Calculated properties

| Crystal | Space group | System | Method | Remark | Result |
|---|---|---|---|---|---|
| HgMgS2 | P3m1, No. 156 | P = 2 GPa | SCAN | - | volume 23.3 Å³ per atom |
| AlGaPAs | Pmm2, No. 25 | P = 6 GPa | PBEsol | without LO-TO splitting | top optical phonon 463 cm⁻¹ |